DFT results

Within r2SCAN+rVV10, CsGaS2-mC16 (space group C2/c) (remark: without LO-TO splitting) is found to have a highest-frequency Γ mode without LO–TO splitting of 393 cm-1.